Calculated properties

WC run on PdMgSb (F-43m), on the lattice of MgNiSb finished: calculated band-gap energy = 0.00 eV
r²SCAN run on LaIr2 (Fd-3m) finished: electrical resistivity at 300 K = 53.1 μΩ-cm
GGA-PBEsol run on KYS2 (R-3m) finished: compression modulus = 47 GPa
GLLB-SC run on Zn2STe (R3m), -0.5% uniaxial strain along [0001] finished: orientationally averaged effective hole mass (harmonic average) = 0.261 m₀
GGA-PBEsol run on alpha-quartz beryllium difluoride finished: c-axis lattice parameter = 5.195 Å, crystallographic density Dx = 2.313 g/cm3, mean nearest-neighbour (NN) spacing = 1.552 Å [experiment: a = 4.75, c = 5.188 Å (quartz type); BeF2 (amorphous, glass): density = 1.99 g/cm³]
HSE run on zinc-blende beryllium telluride, +0.5% uniaxial strain along [111] finished: calculated minimum vertical band gap = 4.415 eV [experiment: unstrained BeTe (zinc blende, F-43m): smallest direct gap = 4.1 eV (300 K, optical reflection)]
r²SCAN run on Li2KSb (Fm-3m) finished: crystallographic density Dx = 3.114 g/cm3, mean nearest-neighbour (NN) spacing = 3.116 Å, lattice parameter a = 7.196 Å, ⟨dNN⟩ (K site, 8-fold coordination) = 3.116 Å
DFT-LDA run on IrNb3 (Pm-3n) finished: calculated band-gap energy = 0.00 eV [experiment: band gap = 0 eV (A15, a metal, no gap)]